Sr₃Pd₃In₈ [C2/m, #12] by r2SCAN meta-GGA → states at the Fermi level per eV per atom of its element (Sr 4d) 0.39, states at the Fermi level per eV per atom of its element (Pd 4d) 0.19, states at the Fermi level per eV per atom of its element (In 5s) 0.055, states at the Fermi level per eV per atom of its element (In 5p) 0.38
CuCdNp₂O₈ [Cmmm, #65] by r2SCAN meta-GGA → formation energy -2.32 eV per atom